Calculated properties

Formula, Space group, Theory, Magnetic moment [μB per atom]
monoclinic NaGeOsO5, C2/c, r²SCAN+rVV10, 0.00
monoclinic InAu2BiO4, C2/c, r²SCAN+rVV10, 0.00
AlOF, Pmmn, rev-vdW-DF2, 0.00
rhombohedral Ni9Ti2Hf, R3m, DFT-PBE, 0.00